Calculated properties

zinc-blende gallium arsenide, substitutional S impurity at the As site complexed with H in an interstitial position, charge 0, C3v symmetry, local vibrational mode: the highest of 4, mainly a stretch of Ga-H; r2SCAN; harmonic frequency ω: 1728 cm-1; harmonic mode frequency ω (64-site supercell, Brillouin zone sampled at one point): 1730 cm-1; harmonic vibrational frequency of the deuterated defect (H → D): 1228 cm-1
amorphous InGaZnO4 with 6.9 OH per nm², band of the O-H stretch of hydrogen-bonded OH bonded to Al and In (one mode per cell) at the reacting site before the step O-H* + O-AlCl2* → (O)2AlCl* + HCl (earlier: AlCl3 monomer binds at O-H and loses Cl as HCl), 1.2 nm² cell; rev-vdW-DF2 (remark: such values missed their lab check in r2SCAN+rVV10; one small patch, and a learned potential made the glass; other bonds also changed, which the equation doesn't show); harmonic frequency ω: 2938 cm-1
bare α-quartz SiO2(0001) reconstructed with surface Si-O-Si bridges, band of the antisymmetric C-H stretch of CH3 bonded to N (the higher in wavenumber of 2 such; one mode per cell) at the reacting site after the step SiMe3(NMe2) → SiMe3* + NMe2*, A_cell = 1.4 nm²; r2SCAN+rVV10 (remark: such values missed their lab check in r2SCAN+rVV10; the product may have lower forms); harmonic frequency ω: 3137 cm-1; 0→1 transition wavenumber (Morse oscillator estimate): 3011 cm-1; harmonic frequency with H replaced by D: 2321 cm-1
adsorbate-free Ru(0001), band of the skeletal bend at C bonded to O, Ru and W (mixed with the skeletal bend at C bonded to O and W; skeletal bend at W bonded to four C and four Ru; the higher in wavenumber of 2 such; one mode per cell) at the reacting site after the step W(CO)5* → W(CO)4* + CO* (earlier: W(CO)6 dissociates at its bond to CO), A_cell = 1.0 nm²; r2SCAN+rVV10 (remark: such values missed their lab check in r2SCAN+rVV10; the product may have lower forms); harmonic frequency ω: 399 cm-1
wurtzite gallium nitride, substitutional Li impurity at the Ga site complexed with a substitutional Sn impurity at the Ga site, charge -1, Cs symmetry, local vibrational mode: the 3rd highest of 9, mostly of atoms other than the defect's Li; RPBE at r2SCAN's lattice (remark: may lie within the host's longitudinal optical band); harmonic frequency ω: 736 cm-1
hafnium oxide (Pca21), substitutional Ti impurity at the Hf site complexed with H in an interstitial position, charge +2, C1 symmetry, local vibrational mode: the 3rd highest of 3, a bend or wag of H across its bond to O; HSE06 at r2SCAN's lattice (remark: may lie within the host's longitudinal optical band); harmonic frequency ω: 809 cm-1
adsorbate-free Mo(110), band of the C-C stretch of CH bonded to two C and Mo (mixed with the bend of CH bonded to two C and Mo; bend of CH bonded to two C and two Mo; the 2nd highest in wavenumber of 3 such; 2 modes per cell) at the reacting site after the step aniline → NHPh* + H* (aniline dissociates at a bond to H), A_cell = 1.1 nm²; rev-vdW-DF2 (remark: such values missed their lab check in r2SCAN+rVV10; the product may have lower forms); intensity-weighted band center in the harmonic approximation: 1307 cm-1
Si0.5Ge0.5(100) with OH at each dimer's Si site and H at its Ge site, arranged on alternate sides of the dimer row, band of the symmetric Si-C stretch of CH3 bonded to Si (mixed with the symmetric Si-O stretch of O bonded to two Si; the higher in wavenumber of 2 such; one mode per cell) at the reacting site after the step O-H* + SiMe3(NMe2) → O-SiMe3* + HNMe2, A_cell = 1.2 nm²; PBEsol (remark: one random arrangement of the alloy; the product may have lower forms); harmonic frequency ω: 643 cm-1
(0001)-oriented β-Si3N4 with 6.0 NH2 and 6.0 NH surface species per nm², band of the antisymmetric Si-N stretch of NH bonded to two Si (one mode per cell) at the reacting site after the step Mo(CO)6 → Mo(CO)5* + CO, A_cell = 1.5 nm²; PBEsol (remark: such values missed their lab check in r2SCAN+rVV10; the product may have lower forms; less sure, as it couples to atoms that were held); harmonic frequency ω: 917 cm-1
adsorbate-free Rh(111), band of the antisymmetric N-H stretch of NH2 bonded to two Rh (2 modes per cell) at the reacting site after the step N2H4 → NH2* + NH2* (N2H4 dissociates at its N-N bond), A_cell = 1.0 nm²; rev-vdW-DF2 (remark: such values missed their lab check in r2SCAN+rVV10; the product may have lower forms); intensity-weighted band center in the harmonic approximation: 3392 cm-1
bare Ir(111), band of the umbrella of CH3 bonded to N (mixed with the antisymmetric deformation of CH3 bonded to Si; 2 modes per cell) at the reacting site after the step SiMe3* → SiMe2* + Me* (earlier: SiMe3(NMe2) dissociates at its bond to NMe2), 1.0 nm² cell; PBEsol (remark: such values missed their lab check in r2SCAN+rVV10; the product may have lower forms); intensity-weighted band center in the harmonic approximation: 1376 cm-1
cubic gallium phosphide, P interstitial, charge -1, C2 symmetry, local vibrational mode: the highest of 4 found about its light atoms, mainly a stretch of P-P; HSE06 at r2SCAN's lattice; harmonic mode frequency ω (64-site supercell, Brillouin zone sampled at one point): 526 cm-1
bare Si(001) slab with the (2×1) reconstruction, band of the wag of SiH2 bonded to Cl and Ge (one mode per cell) at the reacting site after the step SiH3Cl(g) → SiH2Cl* + H* (at neighbouring atoms of two dimers in one row (bare Si and bare Ge)), A_cell = 2.4 nm²; rev-vdW-DF2 (remark: the product may have lower forms); harmonic frequency ω: 755 cm-1
Ge(100)-(2×1) surface made up of H–Ge–Ge–SH dimers with all SH groups on one side of the row, band of the bend of SH bonded to Ge (one mode per cell) at the reacting site after the step S-H* + MoO2Cl2 → S-MoO2Cl* + HCl, A_cell = 1.3 nm²; rev-vdW-DF2 (remark: the product may have lower forms); harmonic frequency ω: 717 cm-1
bixbyite yttrium oxide, substitutional N impurity at the O site complexed with a substitutional Si impurity at the Y site, charge +1, C1 symmetry, local vibrational mode: the highest of 5, shared by the defect's Si and N; r2SCAN (remark: its lab check passed, but had no case like this); harmonic frequency ω: 780 cm-1; harmonic LVM frequency ω with ³⁰Si instead of ²⁸Si as the defect Si atom: 769 cm-1; harmonic LVM frequency (defect nitrogen as ¹⁵N instead of ¹⁴N): 778 cm-1
hydroxylated (0001) surface of α-Al2O3 at a bridging OH coverage of 15.3 nm⁻², band of the Ti-O stretch of O bonded to two Al and Ti (mixed with the Al-O stretch of O bonded to two Al and Ti; one mode per cell) at the reacting site after the step O-SiMe3* + TiCl4 → O-TiCl3* + SiMe3Cl (earlier: SiMe3(NMe2) binds at O-H and loses NMe2 as HNMe2), A_cell = 1.4 nm²; r2SCAN+rVV10 (remark: such values missed their lab check in r2SCAN+rVV10; the product may have lower forms); harmonic frequency ω: 774 cm-1; harmonic frequency with H replaced by D: 784 cm-1